rock-salt yttrium arsenide, (001) in-plane biaxial strain of -3% | r2SCAN (remark: doubtful) | Drude ħω_p (ab-plane component): 2.133 eV